Computed values

Crystal & Symmetry & Theory & Result \\
\hline
Sc$_{2}$RuZn$_{3}$ & R$\bar{3}$m & DFT-r2SCAN & main component V$_{zz}$ of the EFG tensor at Sc 2.10 ×10²¹ V/m²; η$_{Q}$(Sc) 0.00; Sc quadrupolar coupling magnitude 11.2 MHz; highest NQR transition frequency for Sc 2.39 MHz; main component V$_{zz}$ of the EFG tensor at Ru -0.04 ×10²¹ V/m²; main component V$_{zz}$ of the EFG tensor at Zn -6.31 ×10²¹ V/m² \\
SrAl2Cm2O7 & I4/mmm & DFT-r2SCAN & absolute local spin moment on curium including SOC 6.21 μ_B \\
Fe$_{4}$Ga & I4/m & DFT-r2SCAN & Fe magnetic moment 2.74 μ_B; Ga magnetic moment -0.10 μ_B \\
Na$_{4}$Mn$_{3}$TaS$_{8}$ & R$\bar{3}$m & DFT-r2SCAN & calculated band gap with SOC 0.00 eV \\